{"formula": "amorphous ZrO2 with a W3Y metal gate", "xc": "r²SCAN", "remark": "a learned potential made the glass", "work function of the parted electrode [eV]": 3.08, "unrelaxed work of separation [J/m²]": 3.81}
{"formula": "La2Ni2Si", "sg": "Immm", "xc": "r²SCAN", "calculated band gap [eV]": 0.00}
{"formula": "Cd0.75Hg0.25S/InP, coherently strained to (110)-oriented InP", "xc": "HSE06 with spin–orbit coupling", "remark": "this method failed a lab check: barrier for electrons", "electron barrier from the first layer into the second [eV]": 0.493}
{"formula": "tetragonal ZrO2 (100)/β-Mg2Si (110) junction", "xc": "r2SCAN+rVV10 with HSE06 band edges", "valence offset (film less substrate) [eV]": -4.61, "conduction offset (film less substrate) [eV]": 0.542}
{"formula": "tetragonal Ba2ZnN2 (001) on a tetragonal SnO2 (110) substrate, coincidence cell 2", "xc": "r2SCAN+rVV10", "work of separation [J/m²]": 1.28, "shortest distance across [Å]": 2.66, "interface dipole [eV]": -4.08}
{"formula": "fcc Pt (111)/rhombohedral RbDyS2 (10-14)", "xc": "r2SCAN+rVV10 with HSE06 band edges", "remark": "this method failed a lab check: a barrier's change between two metals on one substrate; 4f levels left out", "electron barrier [eV]": 1.36, "hole barrier [eV]": 1.78}
{"formula": "cubic V3Si (110) on a trigonal Si3N4 (10-10) substrate", "xc": "r2SCAN+rVV10", "shortest distance across [Å]": 1.90, "interface dipole [eV]": -0.267}
{"formula": "cubic VN (100) on a monoclinic As2Se3 (010) substrate", "xc": "r2SCAN+rVV10", "shortest distance across [Å]": 2.67, "interface dipole [eV]": -0.683}
{"formula": "skutterudite IrAs3 (100) on a tetragonal Sr3Ti2O7 (001) substrate", "xc": "r2SCAN+rVV10", "work of separation [J/m²]": 0.795, "shortest distance across [Å]": 1.85, "interface dipole [eV]": 3.60}
{"formula": "Sn on GaP(001)", "xc": "r2SCAN with HSE06 band edges", "remark": "this method failed a lab check: a barrier's change between two contacts on one III–V crystal; this method failed a lab check: a barrier's change between two nitrides or other such compounds on Si or Ge", "electron barrier [eV]": 0.951, "hole barrier [eV]": 1.28}
{"formula": "cubic PbS (100)/rhombohedral TlBiS2 (10-14) junction", "xc": "r2SCAN+rVV10 with HSE06 band edges", "valence offset (film less substrate) [eV]": 0.0509, "conduction offset (film less substrate) [eV]": 0.0976}
{"formula": "Sb(0001) on MgF2(110) (rutile structure)", "xc": "r2SCAN+rVV10", "spacing [Å]": 2.53}
{"formula": "lead aluminate", "sg": "Ama2", "xc": "QSGW", "calculated band gap [eV]": 7.54}
{"formula": "delta′-strontium metasilicate", "xc": "r²SCAN", "net magnetic moment [μB/atom]": 0.00}
{"formula": "Pm-3m Ni3Si(100) on Cmc21 Ca3Ti2O7(100)", "xc": "r2SCAN+rVV10", "remark": "this method failed a lab check: work of separation", "work of separation [J/m²]": 1.55}
{"formula": "rhombohedral LaCuO2 (01-12) on a cubic RbI (100) substrate", "xc": "r2SCAN+rVV10", "work of separation [J/m²]": 0.334, "shortest distance across [Å]": 2.85, "interface dipole [eV]": 0.450}